Q: What does PBE0-1/3 give for K2FeGeTe4 in I-42m?
A: The theoretical energy gap is 2.25 eV.

Q: What does MACE-MPA-0 (machine-learned potential) give for TaGaCo2 in I4/mmm (remark: doubtful: the cell and its end members may not have kept one structure)?
A: The mixing energy relative to TaCo3 and TaGa3 in the I4/mmm structure is -203.2 meV per atom.

Q: What does DFT (r2SCAN) give for Ta4GeSn3 in Cmmm?
A: The mean atomic volume is 19.0 Å³ per atom.

Q: What does HSE06+D3 give for YHBrI in P6_3mc (pressurized to 3 GPa) (remark: without LO-TO splitting)?
A: The highest phonon wavenumber at q = 0 (without LO–TO splitting) is 1107 cm⁻¹.

Task: estimate the MACE-MPA-0 (machine-learned potential) result for LaHgSbO in P4/nmm.
Answer: mean atomic volume 23.2 Å³ per atom

Q: What does optB88-vdW give for LiAgZnSiSe3Te in P1?
A: The theoretical lowest direct bandgap is 0.752 eV.

Task: estimate the DFT (r2SCAN) result for MgZrTeO6 in P312.
Answer: min. optical phonon freq. at Γ (imag. as negative) 47.65 cm⁻¹

Q: What does PET-MAD-S 1.6 (machine-learned potential) give for Tl2SnPbS3 in Cm (remark: without LO-TO splitting)?
A: The highest phonon wavenumber at q = 0 (without LO–TO splitting) is 254 cm⁻¹.

Task: estimate the DFT (r2SCAN) result for ScPtPdZn in I-4m2.
Answer: room-temperature resistivity 10.2 uOhm cm

Q: What does WC give for rhombohedral Al4C3 ((10-10) biaxial strain, ε = +2%)?
A: The theoretical energy gap is 1.02 eV.
Experimentally, unstrained Al4C3 (R-3m) has a band gap of 2.0 eV (approximate value).

Q: What does PET-OMat-S (machine-learned potential) give for YScIn2N4 in P4/mmm?
A: The C44 is 107.0 GPa, the VRH Poisson's ratio is 0.232, the isotropic aggregate V_P is 6.675 km s⁻¹, the S-wave velocity of the polycrystalline material is 3.945 km s⁻¹ and the Debye characteristic temperature from elastic data is 550.3 K.

Task: estimate the hybrid DFT (HSE06) result for SrSe2 in C2/c.
Answer: mean atomic volume 29.4 Å³ per atom